Calculated properties

GGA-PBEsol predicts that Ga₃AlAs₄(11-20) surface (P3m1) (thickness t = 8.0 Å) has an E_vac − E_VBM of 5.30 eV.

r²SCAN gives the (010) surface of Al5As2Sb3 (Cm) (8.4 Å film) an E_vac − E_VBM of 5.27 eV.

LDA predicts that CdO(0001) surface (P6₃/mmc) (thickness t = 11.8 Å) has an E_vac − E_VBM of 5.51 eV.

r²SCAN gives the (11-20) surface of Al2NP (R3m) (6.9 Å film) an E_vac − E_VBM of 5.45 eV.